First-principles data

1. cubic W (space group Im3̄m), (734)-oriented surface, unreconstructed (211) vicinal: LDA on rescaled PBEsol geometries (remark: not checked against measurements) work function 4.63 eV; vs lab value: W (Im-3m): work function 4.63 eV
2. hexagonal Co (space group P6₃/mmc), (303̄2)-oriented surface, vicinal, unreconstructed, terrace plane: (101̄1), terrace termination: short d_12, edge termination: 2nd lowest PBEsol energy, min. CN: 6 (Co): PBEsol (remark: not checked against measurements) work function 4.69 eV; vs lab value: Co (phase not stated): work function 5 eV (typical literature value)
3. cubic TiN (space group Fm3̄m), (7 11 9) face, vicinal of N-terminated (111), unreconstructed, edge termination lowest in energy in PBEsol at mid chemical potentials, least-coordinated N with 3-fold coordination, N-deficient by 1 atom per period relative to bulk and terraces: RPBE on rescaled PBEsol geometries (remark: not checked against measurements) work function 5.47 eV